At the r2SCAN level, a Zn atom (bonded to 4 O; 3.43 Å from the defect) at interstitial H (charge -1; as H on metal; nearest metals Ga at 1.6 Å, Zn at 2.1 Å, Ga at 3.2 Å, Zn at 3.4 Å and In at 3.7 Å) in amorphous InGaZnO4 with a low mass density of 4.75 g cm⁻³ (remark: such values missed their lab check; a learned potential made the glass; usually not the lowest form at this charge; the sign means little, as η is near 1) shows a ⁶⁷Zn quadrupole coupling constant (C_Q) of 19.5 MHz and an electric field gradient asymmetry parameter of 0.92.